Q: What does r²SCAN+D3(BJ) give for CBrN [Pmmn] (under 4 GPa)?
A: The mean atomic volume is 17.4 Å³/atom.

Q: What does PBEsol give for HgCu₂SiSe₄ [I4̄2m]?
A: The Voigt–Reuss–Hill shear modulus is 25.07 GPa, the E_Hill is 67.14 GPa, the elastic constant C11 is 92.23 GPa, the elastic constant C12 is 60.01 GPa, the elastic constant C13 is 59.16 GPa and the elastic constant C33 is 84.83 GPa.

Task: estimate the r2SCAN result for B₇NSb₆ [I4̄m2].
Answer: ρ 5.982 g/cm3, average nearest-neighbor distance 2.181 Å, lattice parameter a 3.598 Å, lattice parameter c 35.18 Å and average Sb-site bond length (4 nearest neighbors) 2.235 Å

In experiments on BeS (F-43m), the band gap is 5.5 eV.
Task: estimate the LDA result for zinc-blende BeS [F-43m].
Answer: calculated band gap 2.82 eV

Q: What does LDA give for rock-salt ZrN [Fm-3m] (-1.5% uniaxial strain along [111])?
A: The average DOS within approximately ±0.2 eV of the Fermi level is 0.309 states/eV per atom, the average electron speed at the Fermi level is 10.59 10⁵ m/s, the E_strain is 2.825 meV per atom and the σ (uniaxial, tension positive) is -5.184 GPa.

Task: estimate the r2SCAN result for NaGaS2 [P-3m1].
Answer: directional harmonic mean hole mass ⟨1/m_h*⟩⁻¹ 0.585 mₑ

Task: estimate the vdW-DF3-opt2 result for W₄ZrSc [F4̄3m].
Answer: ν (Hill average) 0.328, longitudinal sound speed in the polycrystalline material 4.865 km/s, aggregate shear-wave velocity V_S 2.459 km/s and elastic Debye temperature θ_D 311.7 K

Task: estimate the r2SCAN result for Ir₅Ta [Cmmm] (ε_biax = +1.5% in the (001) plane).
Answer: frequency of the lowest Γ-point optical mode (negative values denote imaginary frequencies) 104.3 cm⁻¹

Task: estimate the OFR2 result for CoMn [P6̄m2].
Answer: mean atomic volume 10.0 Å³/atom

Task: estimate the PBEsol result for Cd3Hg2Zn3S8 [P3m1].
Answer: elastic Debye temperature θ_D 230.2 K

Q: What does MACE-MPA-0 (machine-learned potential) give for Cu2GaGe3 [P-4m2] (remark: without LO-TO splitting)?
A: The highest-frequency Γ mode without LO–TO splitting is 159 cm⁻¹.

Q: What does HSE06 give for Ni7Al [I4/mmm] (-1.5% biaxial strain in the (100) plane) (remark: doubtful)?
A: The mean atomic volume is 10.9 Å³/atom.

Q: What does optB88-vdW give for Zn2Cd2Se3Te [Pm]?
A: The mean atomic volume is 27.9 Å³/atom.

Task: estimate the HSE06 result for InPdNi₂ [P4/mmm] (constrained to the Ni₂AuIn lattice).
Answer: net magnetization 0.42 μ_B/atom

Q: What does r2SCAN give for MoCr₃Nb₂ [R3̄m] (ε_biax = -1% in the (0001) plane) (remark: without LO-TO splitting)?
A: The highest-frequency Γ mode without LO–TO splitting is 398 cm⁻¹.

Task: estimate the DD-r²SCANH result for Al₄PAs₃ [R3m].
Answer: calculated E_g^dir 3.173 eV

Task: estimate the PET-OMAD-S (machine-learned potential) result for InGaAl2P4 [Amm2] (+1% biaxial strain in the (001) plane, other dimensions held).
Answer: E_strain 2.248 meV per atom and mean in-plane stress σ_∥ (positive = tensile) 1.636 GPa

Q: What does PET-OMat-S (machine-learned potential) give for Hg₂ZnCdSTe₃ [Amm2]?
A: The Voigt–Reuss–Hill shear modulus is 14.85 GPa, the E_Hill is 39.48 GPa, the max. Γ phonon freq. (computed cell) is 210.7 cm⁻¹, the energy relative to the composition-weighted average of CdHg₃STe₃ and CdZn₃STe₃ in their Amm2 forms is 3.184 meV per atom, the ν (Hill average) is 0.329 and the longitudinal sound speed in the polycrystalline material is 3.017 km/s.

Q: What does r2SCAN give for Ge₃Sn₂Se₄Te [R3m]?
A: The directional harmonic mean hole mass ⟨1/m_h*⟩⁻¹ is 0.270 mₑ.

Q: What does BEEF-vdW give for AgPd₃Zr₂ [P4mm]?
A: The mean atomic volume is 18.2 Å³/atom.

Task: estimate the LDA result for Mg₆GeO₈ [Fm3̄m].
Answer: calculated E_g^dir 4.307 eV

Task: estimate the PBEsol result for NbRh2Hg [I4/mmm] (-1% biaxial strain in the (001) plane).
Answer: frequency of the lowest Γ-point optical mode (negative values denote imaginary frequencies) 101.2 cm⁻¹

Q: What does r2SCAN give for LiPt₅ [P4/mmm]?
A: The formation energy per atom is -0.16 eV/atom.

Q: What does PBEsol give for TlZnInCl6 [P312] (remark: without LO-TO splitting)?
A: The highest-frequency Γ mode without LO–TO splitting is 269 cm⁻¹.

Task: estimate the HSE06 result for Al₃GaP₃Sb [Cm] (under 1 GPa).
Answer: frequency of the lowest Γ-point optical mode (negative values denote imaginary frequencies) 64.67 cm⁻¹

Task: estimate the rev-vdW-DF2 result for TaTlNa₂Se₄ [I4̄2m].
Answer: mean atomic volume 27.7 Å³/atom

Q: What does MACE-MPA-0 (machine-learned potential) give for HfVW [P4/nmm]?
A: The mean atomic volume is 17.2 Å³/atom.

Task: estimate the HSE06 result for Zn₂Pb₂S₃Te [R3m].
Answer: formation energy per atom -0.56 eV/atom

Task: estimate the PBEsol result for Ti₂SSeTe₂ [R3m] (constrained to the Mo₂SSeTe₂ lattice).
Answer: average DOS within approximately ±0.2 eV of the Fermi level 0.829 states/eV per atom

Task: estimate the LDA result for AgPdY₂ [P4/mmm] (ε_biax = +2% in the (110) plane).
Answer: mean atomic volume 21.6 Å³/atom

Task: estimate the HSE06 result for SnNi₆Ta [P4/mmm] (constrained to the TaPt₆Sn lattice) (remark: without LO-TO splitting).
Answer: highest-frequency Γ mode without LO–TO splitting 173 cm⁻¹

Task: estimate the LDA result for NbInPb [Cmcm].
Answer: average DOS within approximately ±0.2 eV of the Fermi level 0.404 states/eV per atom